B2 HfCo (Pm-3m, No. 221); DFT-r2SCAN; mean Bader charge (Hf): 1.38 e; mean Bader charge (Co): -1.38 e